First-principles data

Task: estimate the rev-vdW-DF2 result for interstitial Si in the Rh(110) subsurface (1.6 Si nm⁻², minimum-energy site for 2.15 Å ≤ depth ≤ 4.3 Å) (remark: this method missed its lab check on pure metals; metastable, as a structure with a displaced host atom lies over 1 eV lower).
Answer: absorption energy (Si taken from solid Si, negative if exothermic) 1.92 eV and energy difference ΔE with respect to Si at the surface adsorption site 3.88 eV

Q: What does LAK on r²SCAN geometries give for an H atom (of a hydroxyl; nearest O at 0.965 and 2.73 Å; its O has Zn at 2.05 Å (which has 4 O), In at 2.14 Å (5 O)) at interstitial H (charge -1; as a hydroxyl; nearest metals Zn at 2.7 Å, In at 2.7 Å, Zn at 2.8 Å, Zn at 3.1 Å and Zn at 3.1 Å) in amorphous In-Zn oxide (In:Zn = 1:2) (remark: such values missed their lab check, which had only other elements; a learned potential made the glass; it may ionize in a larger cell; metals trap two of the electrons, and in HSE06 such forms are almost never as stable as charge +1; includes a lasting rearrangement of the glass)?
A: The ²H quadrupolar coupling constant (C_Q) is 0.312 MHz and the EFG asymmetry parameter η is 0.06.

Q: What does DFT-HSE06 give for Au on Ge's site in diamond-cubic Ge (Fd-3m) (at the measured lattice, charge -2, spin 1/2, about Cs symmetry) (remark: sensitive to the k-mesh)?
A: The sum of Au atomic spin populations is 0.17 electrons and the sum of Ge atomic spin populations is 0.82 electrons.

Q: What does DFT-r2SCAN give for orthorhombic Rh$_{2}$Si (Pnma, No. 62) (Co$_{2}$Si-type, b < a < c)?
A: The Bader charge of Rh on the site beside 5 Si and 8 Rh is -0.39 e, the Bader charge of Si on the site beside 9 Rh is 1.05 e and the Bader charge of Rh on the site beside 4 Si and 8 Rh is -0.66 e.

Task: estimate the ωB97X-D3(BJ) result for the gas-phase ligand-exchange reaction Ga(C$_{2}$H$_{5}$)$_{3}$ + GeH$_{4}$ → GaH(C$_{2}$H$_{5}$)$_{2}$ + GeH$_{3}$CH$_{2}$CH$_{3}$.
Answer: new Ga–H bond length in the first product 1.58 angstrom, Ga–H Mayer bond order in the first product (new bond) 0.95, q$_{Hirshfeld}$(Ga) in product 1 0.46 e, Ge-C bond length in the second product (bond formed by the reaction) 1.95 angstrom, Mayer bond order between the newly bonded Ge and C atoms in the second product 1.02 and net charge on Ge in the second product from Hirshfeld population analysis 0.27 e

Task: estimate the r²SCAN+rVV10 result for wurtzite AlN with 4.17% Li and 4.17% P on the cation sublattice (zero stress, one Al$_{44}$Li$_{2}$P$_{2}$N$_{48}$ SQS supercell, best unconstrained minimum-energy path found for switching 48 f.u.).
Answer: V$_{TS}$ per cation 20.96 Å^3, axial ratio c/a at the transition state 1.619 and theoretical VBM–CBM gap (at the transition state) 3.39 eV

Q: What does PBEsol ΔSCF on r²SCAN+rVV10 geometries give for a C atom (bonded to 3 H and N; one of 4 alike) of intact adsorbed SiH2(NMe2)2 on Ir(111)-(2×2)-O (θ = 1/4, fcc sites) (areal coverage of 0.98 per square nanometer) (remark: its lab check passed, but had no case like this; at best metastable, as a reacted form is lower)?
A: The C 1s core-level binding energy (CLBE, Fermi-level reference, aligned to one measured peak) is 285.20 eV.

Q: What does DFT-PBEsol give for Si diffusion along the Σ11 (332)[1-10] symmetric tilt grain boundary in bcc W (remark: the same calculation in r2SCAN missed its lab check)?
A: The activation energy Q for diffusion parallel to [1-10], incl. any defect formation is 3.71 eV, the activation energy Q for diffusion parallel to [11-3], incl. any defect formation is 2.70 eV, the change in diffusion activation energy from bulk to boundary (direction of lowest activation energy) is -2.27 eV and the Q$_{gb}$,min − Q$_{bulk}$ + E$_{seg}$ is -3.36 eV.

Q: What does r²SCAN+rVV10 give for one Ar atom in As$_{2}$Se$_{3}$ (amorphous) (site of lowest insertion energy in one supercell, nearest atom of the unperturbed glass 3.25 Å from its center, tightest contact Ar–Se 3.57 Å, thermal motion neglected) (remark: a learned potential made the glass)?
A: The Bader effective charge of argon is -0.03 e, the largest atomic displacement u$_{max}$ (glass atoms only) is 0.36 angstrom and the glass strain energy is 0.04 eV.

Task: estimate the HSE06-D3//r²SCAN+rVV10 result for hexafluoroacetylacetone (enol) adsorbed on Si(110), with one H on each top Si atom (coverage 0.80 per nm², intact) (remark: not checked against measurements; at best metastable, as a reacted form is lower in r2SCAN+rVV10).
Answer: adsorption energy (negative if bound) -0.42 eV

Task: estimate the HSE06 on r²SCAN+rVV10 geometries result for B3-type AlN with cation-site occupancies of 16.7% Be and 16.7% Sn (zero external stress, random alloy modelled by one Al$_{32}$Be$_{8}$Sn$_{8}$N$_{48}$ SQS) (remark: this method missed its lab check).
Answer: theoretical VBM–CBM gap (counting any defect levels) 3.56 eV

Task: estimate the DFT-r2SCAN result for an In atom (bonded to 5 O at 2.06 to 2.20 Å) in amorphous In-Ga mixed oxide with a molar In-to-Ga ratio of 1:1 (undefected host, quenched structure no. 7) (remark: such values missed their lab check, which had only other elements; a learned potential made the glass).
Answer: C_Q (e²qQ/h) of ¹¹⁵In 253 MHz and EFG asymmetry parameter η 0.55

Task: estimate the RPBE ΔSCF on r²SCAN+rVV10 geometries result for a C atom (bonded to 3 H and C; one of 2 alike) of intact adsorbed SiH3(NEt2) on Ru(0001) surface with a 1/4 ML p(2×2) oxygen adlayer in hcp hollow sites (areal coverage of 0.99 per square nanometer) (remark: not checked against measurements; at best metastable, as a reacted form is lower; the hole is probably overscreened in this small cell).
Answer: core-level C 1s binding-energy shift (relative to C bonded to 3 H and C in gaseous SiH3(NEt2), after adding the adsorbate-free surface's work function) -0.93 eV

Task: estimate the DFT-HSE06 result for Pb at the Zn position in ZnSe (zinc selenide) (lowest-energy configuration for each charge state) (remark: not checked against measurements).
Answer: triply degenerate eigenvalue of the elastic dipole tensor (q = +1, E$_{F}$ = E$_{v}$, > 0 for dilatation of the crystal) 9.5 eV

Task: estimate the rev-vdW-DF2 result for an ordered monolayer of the phosphonic acid C2H7O3P (R-PO(OH)2 → RPO3H* + H*, R = ethyl, H* on a surface anion) on uncoated wurtzite-phase ZnO (10-10) (2-molecule cell, 3.98 molecules/nm²) (remark: a proton has passed between the heads, so the equation gives their average form).
Answer: average number of bonds formed with the substrate 1.5 per molecule and average distance from the adsorbate's O to the surface Zn atoms it is bonded to 1.93 angstrom

Q: What does r²SCAN molecular dynamics give for one impact of a neutral 5 eV Cl atom on amorphous SiO$_{2}$ surface with a free OH density of 1.4 nm⁻² (incident along the normal, aimed at a point 0.1 Å from the highest Si atom, on a line that passes 1.28 Å from O at the top and 1.96 Å from H 0.1 Å above the top, slab at 0 K, depths below the host's highest atom, negative above it) (remark: one trajectory, not a mean; a learned potential made the glass)?
A: The depth of the incident particle at 118.3 fs is -1.13 angstrom, the depth of the incident particle at 158.6 fs is -0.78 angstrom, the depth of the incident particle at 239.6 fs is -1.54 angstrom, the depth of the incident particle at 280.1 fs is -1.99 angstrom, the depth of the incident particle at 320.6 fs is -2.43 angstrom and the depth of the incident particle at 401.6 fs is -3.14 angstrom.

Task: estimate the DFT-HSE06 result for Cd at the Sn position in cassiterite (tin dioxide) (lowest-energy configuration for each charge state) (remark: not checked against measurements).
Answer: trace of the relaxation volume tensor for q = -2, E$_{F}$ at the VBM 11.2 Å^3, relaxation volume of the defect with charge -2, electron chemical potential at the CBM -6.5 Å^3, rate of change of the formation energy with equibiaxial tensile strain in (001), charge -2, Fermi level at the top of the valence band -168 meV/% and slope of defect formation energy vs. tensile strain, uniaxial stress along [100], charge -2, Fermi level at the valence band edge -35 meV/%

Task: estimate the DFT-HSE06 result for an added F atom (bonded to 1 Si at 1.68 Å and 1 Ga at 2.09 Å with an angle of 120°; 1.0 Å into the amorphous SiO2 from the interface at the Ga face (0001) of GaN) at an O vacancy with added F (charge 0; spin moment 1 μB; 1.0 Å into the amorphous SiO2 from the interface at the Ga face (0001) of GaN) in a stack of SiO2 on the polar faces of GaN (remark: one small model of the interface).
Answer: IAO partial charge on F in the ground state -0.47 e

Task: estimate the ωB97M-V//ωB97X-D3(BJ) result for gaseous Co(CO)(NO)(thf) (name: carbonyl(nitrosyl)(tetrahydrofuran)cobalt) (remark: spin-contaminated).
Answer: cation energy change on optimisation from the neutral molecule's geometry -0.30 eV

Q: What does HSE06 on r²SCAN geometries give for interstitial Ba in amorphous Si$_{2}$N$_{2}$O (charge state +2, E$_{F}$ at midgap, averaged over the lowest-energy site of each cell) (remark: not checked against measurements; a learned potential made the glass)?
A: The solution energy (atomic Ba reference) is -3.46 eV.

Task: estimate the LAK on r²SCAN geometries result for an O atom (bonded to 2 In and 2 Zn; 4.00 Å from the defect) at interstitial H (charge -1; as H on metal; nearest metals In at 1.8 Å, In at 2.0 Å, Zn at 2.5 Å, Zn at 2.7 Å and In at 2.9 Å) in amorphous In-Ga-Zn-O (In:Ga:Zn = 5:1:3) (remark: such values missed their lab check; a learned potential made the glass; usually not the lowest form at this charge).
Answer: ¹⁷O quadrupolar coupling constant C_Q 3.16 MHz

Q: What does r²SCAN on r²SCAN+rVV10 geometries give for the reaction Al-O + NH3 → Al-NH2 + H-O of one molecule with one Al-O bond in Al$_{3}$O$_{3}$N (amorphous) (single representative site, d(Al–O) = 1.86 Å, attacked Al coordination: 5 O + 1 N, leaving O coordination: 3 Al, ∠Al–O–Al = 129° and 140° to the breaking bond) (remark: barely checked against measurements; a learned potential made the glass; other bonds change too; probably about 0.2 eV too low, to judge by coupled cluster on molecules; the search is unsure in glasses with a metal)?
A: The reaction barrier measured from the molecule's most stable state beside the bond is 1.20 eV.

Q: What does RPBE on rescaled r²SCAN geometries give for the C-H pair (C off-centre on a vacant Ni site and interstitial H) in orthorhombic NiSi (nickel monosilicide) (Pnma, No. 62) (MnP structure type, 96 lattice sites, pair separation 3.95 Å, no common host nearest neighbours, C with 4 Si and 1 Ni nearest neighbours, H with 3 Ni and 1 Si) (remark: not checked against measurements; may include binding to the vacancy beside C; the interaction reaches far, so further shells and periodic images may matter)?
A: The binding energy E$_{b}$ (positive values indicate an attractive interaction) is 0.113 eV.

Task: estimate the rev-vdW-DF2 result for the band of the C-H stretch of CH2 bonded to two Mo and N (the lower in wavenumber of 2 such; one mode per cell) at the reacting site after the step NMe2* → MeN=CH2* + H* (earlier: NMe2 is adsorbed alone) on adsorbate-free Mo(110) (cell area 1.1 nm²) (remark: the product may have lower forms).
Answer: d$_{avg}$ of the bonds involved in the stretching mode 1.164 angstrom

Task: estimate the DFT-HSE06 result for interstitial H near the HfO$_{2}$/GaAs(110) interface (1.7 Å into the amorphous HfO2 from interface 2, the lower (110) face of GaAs against HfO2, bonded to 1 O at charge +1, bonded to 1 Ga + 1 Hf at charge -1) (remark: one site in one model; its depth differs with its charge; this method missed its lab check).
Answer: defect transition level (+1/-1) above E$_{V}$ of GaAs 0.89 eV, trap level (+1/-1) below E$_{C}$ of GaAs 0.36 eV, E$_{t}$ − E$_{v}$ (+1/-1), a-HfO$_{2}$ 4.01 eV and trap depth below the conduction band of amorphous HfO$_{2}$, +1/-1 transition 1.54 eV

Q: What does DFT-r2SCAN give for migration of the Ar interstitial in tetragonal IrO$_{2}$ (iridium oxide) (P4$_{2}$/mnm, No. 136) (remark: not checked against measurements; the small cell strains the saddle, raising its energy)?
A: The [001] migration barrier ΔE$_{mig}$ without zero-point vibrational energy (ZPVE) is 0.23 eV and the migration energy E$_{m}$ along [001] including zero-point energy is 0.22 eV.

Task: estimate the r²SCAN ΔSCF on r²SCAN+rVV10 geometries result for a Br atom (in Br3Si; bonded to Si; one of 3 alike) of reacted SiBr4 (split into Br3Si (on O) and Br (on Hf)) on amorphous HfO$_{2}$ bearing 6.7 OH groups per square nanometer (areal coverage of 0.84 per square nanometer) (remark: not checked against measurements; one small patch, and a learned potential made the glass; other products may be lower).
Answer: Br 3d5/2 core-level shift (CLS) from the line of Br bound to Si in gas-phase SiBr$_{4}$ -2.05 eV, initial-state contribution to the bromine 3d5/2 chemical shift from bromine bonded to silicon in SiBr$_{4}$ vapour -1.33 eV and final-state contribution to the Br 3d5/2 core-level shift relative to Br bonded to Si in gas-phase SiBr$_{4}$ -0.72 eV

Q: What does r²SCAN + Kubo-Greenwood on PBEsol geometries give for randomly placed S atoms on Al sites in cubic Al (aluminum) (Fm-3m, No. 225) (mean over directions with stationary atoms, 5.8 defects for every 100 sites of the host lattice) (remark: many defects may have changed form on relaxing)?
A: The ρ$_{res}$ is 24.6 μΩ-cm and the specific residual resistivity of the defects ρ$_{0}$/c is 4.3 μΩ cm per % of sites.

Q: What does HSE06 on r²SCAN geometries give for an In atom (bonded to 5 O at 2.06 to 2.30 Å) (the higher in coupling of 2 such) in amorphous In-Zn oxide (In:Zn = 5:1) (defect-free, quenched sample 5) (remark: such values missed their lab check, which had only other elements; a learned potential made the glass)?
A: The C_Q (e²qQ/h) of ¹¹⁵In is 227 MHz.

Task: estimate the optB88-vdW//rev-vdW-DF2 result for a single Cl atom bound to the Si-terminated tetragonal WSi$_{2}$(112) slab already carrying 14.5 O adatoms per nm² (surface cell area 1.24 nm²) (remark: the same calculation in rev-vdW-DF2 missed its lab check on clean surfaces; the surface itself rearranges; the layer rearranges into a higher form than its reference, and a lower one may exist; the layer has a lower arrangement that the search missed; may include a further rebuilding of the surface).
Answer: adsorption energy E$_{ads}$ (negative = bound) -4.01 eV and ΔΔE_ads vs. clean surface (positive = weaker binding) -0.21 eV

Task: estimate the ωB97M-V/SMD//B3LYP-D4 with no outer waters result for aqueous [Ag(NO3)(OH)]⁻ (linear, singlet, ligand bound by 1 O; ligand, in any protonation state: nitrate).
Answer: Wiberg bond index between Ag and the ligand O atom 0.19 and silver–hydroxo Wiberg bond order (WBO) 0.33

Task: estimate the DFT-HSE06 result for Mn at the Si position in sinoite (disilicon dinitride oxide) (-2 charge state, S = 5/2, symmetry close to C1).
Answer: sum of Mn atomic spin populations 4.54 electrons, sum of N atomic spin populations 0.25 electrons, sum of O atomic spin populations 0.11 electrons and sum of Si atomic spin populations 0.10 electrons